Calculated properties

CdSb-type zinc monoantimonide
functional: r2SCAN+rVV10
cohesive energy per atom: 2.29 eV/atom

inverse Heusler GaCoFe$_2$
functional: r2SCAN
cohesive energy per atom: 4.34 eV/atom

chalcopyrite CuGaS2 (space group I-42d)
functional: RPBE
ε$_∞$: 8.84
experimental value: electronic permittivity = 6.15 (298 K)

strontium hexaferrite (SrFe$_{12}$O$_{19}$)
functional: PBEsol
net magnetization: 0.6 Bohr magnetons per atom
experimental value: saturation moment per atom = 0.644 μB (M-type hexagonal ferrite (magnetoplumbite), 0 K)

zinc indium telluride (ZnIn$_2$Te$_4$) (space group I$\bar{4}$)
functional: r2SCAN+rVV10
volume per atom: 33 Å3/atom

Fe$_2$YbO$_4$ (space group R$\bar{3}$m)
functional: vdW-DF-cx
remark: in its own antiferromagnetic order
net magnetization: 0.0 Bohr magnetons per atom

Dy$_2$Ba$_3$P$_4$S$_{16}$ (space group Pbcn)
functional: r2SCAN0
remark: 4f levels left out
calculated bandgap energy: 4.4 eV

hexagonal yttrium indium oxide (space group P6$_3$cm)
functional: PBE0
calculated E$_g$ (direct): 4.63 eV